DFT results

Calculations on Al5Zn2Ti in C2/m (biaxially strained by -1% in the (010) plane) with hybrid DFT (HSE06) yield an electronic DOS in a window of about ±0.2 eV centered on the Fermi energy of 0.242 states/eV per atom, a strain energy E_s of 1.786 meV per atom and an average in-plane normal stress (+ tensile, − compressive) of -1.824 GPa.